r²SCAN gives a Ga atom (bonded to 5 O; 3.05 Å from the defect) at an O vacancy (charge +2; the missing O was bonded to 4 Ga; nearest metals Ga at 2.2 Å, Ga at 2.3 Å, Ga at 3.1 Å, Ga at 3.1 Å and Ga at 3.1 Å) in amorphous In-Ga mixed oxide with a molar In-to-Ga ratio of 1:5 (remark: not checked against measurements; a learned potential made the glass; includes a lasting rearrangement of the glass; without the cell's charged background, about 0.2 eV higher per unit of positive charge; with the core hole its sign may differ) an initial-state Ga 1s core-level shift (CLS) from the mean Ga binding energy in the defect-free film of 0.06 eV and an initial-state Ga 1s core-level binding energy shift relative to the same atom in the defect-free structure of 0.37 eV. DD-RSH-CAM predicts that interstitial Si in MgZn7Se8 (space group F-43m) (an ordered alloy) (remark: a lower state may be missing; the guest may have taken a host atom's site; this method missed its lab check) has a (4+/2+) thermodynamic transition level above the valence band edge of 1.11 eV and a (4+/2+) thermodynamic transition level below the conduction band edge of 2.09 eV. PBEsol ΔSCF on r2SCAN geometries gives Cd substituting for Mg in B1 MgO (charge 0, atom: O with 5 Mg at 2.01 to 2.13 Å and 1 Cd at 2.23 Å, 2.2 Å from the defect) (remark: such values missed their lab check) an O 1s core-level binding energy shift from the defect-free crystal of -0.12 eV. r2SCAN ΔSCF on r2SCAN+rVV10 geometries gives a Sb atom (in C8H23OSb2Si2; bonded to 2 Si and Sb) of the adsorbed product of the step O-Sb(OEt)2* + Sb(SiMe3)3 → O-Sb(OEt)(Sb(SiMe3)2)* + SiMe3(OEt) (earlier: Sb(OEt)3 binds at O-H and loses OEt as EtOH) on (101)-oriented α-cristobalite SiO2 with a single-silanol surface concentration of 4.9 × 10¹⁴ cm⁻² (coverage = 0.61/nm2) (remark: not checked against measurements; the product may have lower forms) an initial-state part of the Sb 3d5/2 shift (relative to Sb bonded to 3 Si in gaseous Sb(SiMe3)3) of 1.16 eV. LC-ωPBE-D3(BJ)/SMD//B3LYP-D4 predicts that Zn–Te bond cleavage in Zn(OH)(H2O)2-TeH (a cluster model of ZnTe) by HBr in aqueous solution (3 additional explicit water molecules, 1 M preassociated etchant, incoming ligand binds to the metal first) (remark: this method missed its lab check; the change with temperature is unreliable; the metal has fewer neighbors than in many solids, so may react far more easily than its film; the metal may hold too few waters; ωB97M-V's barriers on metals are below measured ones) has a common logarithm of the transition-state theory (TST) rate per bond per second with 1 molar pre-associated etchant at 80 °C of 5.5. r2SCAN+rVV10//rev-vdW-DF2 gives the reaction Ru(tmm)(CO)3* → Ru(CO)3* + tmm* on Al/Ru-terminated RuAl(110) (tmm: trimethylenemethane) (remark: this method puts whole depositions too far uphill; a pose with a barely broken bond is lower; the slab's lower magnetic state isn't used) a reaction energy relative to isolated adsorbed species, without coadsorbate interactions of -1.37 eV. ωB97X-D3(BJ) gives the gas-phase oxidative addition WCp2 + GeH4 → WH(GeH3)Cp2 a Δ_rS(298 K, 1 bar) of -162.6 J/(mol K) and a ZPE contribution to the enthalpy of reaction of 15.3 kJ mol⁻¹. r²SCAN gives an O atom (bonded to 1 In, 2 Ga and 1 Zn at 1.94 to 2.27 Å) in a-InGaZnO (In:Ga:Zn = 1:2:1) (quenched structure 7, no defects) (remark: such values missed their lab check; a learned potential made the glass) a ¹⁷O quadrupole coupling constant (C_Q) of 1.23 MHz and an electric-field-gradient (EFG) asymmetry η of 0.09.